Computed values

1. germanium dangling bond back-bonded to three oxygen atoms near the interface of GeO2 with Ge(001), a-GeO2 side of interface 2, d = 3.6 Å: hybrid DFT (HSE06) (remark: one site in one model; this method missed its lab check) vertical CTL (-1 → 0) referenced to the Ge VBM -0.19 eV, relaxation energy after the vertical transition from charge -1 to 0 0.80 eV, mass-weighted atomic displacement on charge capture or emission, ΔQ (0/-1) 3.8 amu^½ Å